DFT results

r2SCAN+rVV10 shifted to the HSE06 gap gives K₃Sm₃NpS₈ (R3̄m) a n_o(589 nm) of 2.23 and a c-axis refractive index at 589 nm of 2.05.